DFT results

| Crystal | Symmetry | System | Functional | Result | experiment |
|---|---|---|---|---|---|
| orthorhombic Pd₂Co₂Si | Cmmm, no. 65 | - | r2SCAN | density of states within about 0.2 eV of the Fermi energy 0.748 states/eV per atom; electron spin polarization in an energy window around E_F -59.83 %; largest local magnetic moment (spin contribution) 1.737 μB | - |
| cubic SnIrHf | F-43m, no. 216 | - | BLYP | density of states within about 0.2 eV of the Fermi energy 1.379 states/eV per atom; average band velocity magnitude at E_F 2.512 10⁵ m/s | - |
| hexagonal AuCdSb | P6₃mc, no. 186 | using the MgAuSb cell parameters | WC | density of states within about 0.2 eV of the Fermi energy 0.336 states/eV per atom | - |
| AgIn5 | Cmmm | -0.8% biaxial strain in the (100) plane | PBEsol | density of states within about 0.2 eV of the Fermi energy 0.422 states/eV per atom; strain-induced change in total energy 0.684 meV atom⁻¹; average of the two in-plane principal stresses (tension taken as positive) -0.517 GPa | - |
| tetragonal AlIr₆Zr | P4/mmm, no. 123 | [001] axis strained uniaxially by -1% | vdW-DF-cx | density of states within about 0.2 eV of the Fermi energy 0.845 states/eV per atom | - |
| cubic Pt₃Mo | Pm-3m, no. 221 | - | rSCAN | density of states within about 0.2 eV of the Fermi energy 0.708 states/eV per atom; average band velocity magnitude at E_F 3.744 10⁵ m/s; electron spin polarization in an energy window around E_F 68.30 %; largest local magnetic moment (spin contribution) 1.650 μB | - |
| rhombohedral Co₂VSi₃ | R3m, no. 160 | [0001] axis strained uniaxially by +1% | vdW-DF2 | density of states within about 0.2 eV of the Fermi energy 0.442 states/eV per atom | - |
| RuPt6Ag3 | P3m1 | - | HSE06 | density of states within about 0.2 eV of the Fermi energy 0.639 states/eV per atom | - |
| tetragonal UAsTe | P4/nmm, no. 129 | - | r2SCAN | density of states within about 0.2 eV of the Fermi energy 1.006 states/eV per atom; electron spin polarization in an energy window around E_F 84.06 %; largest local magnetic moment (spin contribution) 2.414 μB | UAsTe (UGeTe type, I4/mmm): ordered moment 1.6 μB (for U) |
| Ti3HfC4 | Cmmm | - | optB88-vdW | density of states within about 0.2 eV of the Fermi energy 0.149 states/eV per atom | - |
| tetragonal Pd₄La₂P₃ | I-4m2, no. 119 | - | r2SCAN | density of states within about 0.2 eV of the Fermi energy 0.223 states/eV per atom; Hill-averaged shear modulus G_H 50.48 GPa; Young's modulus E in the Hill approximation 133.8 GPa; elastic tensor component C11 210.5 GPa; elastic tensor component C12 82.18 GPa; elastic tensor component C13 86.66 GPa | - |
| tetragonal V₃Cr | P4/nmm, no. 129 | - | MS1 | density of states within about 0.2 eV of the Fermi energy 1.331 states/eV per atom | - |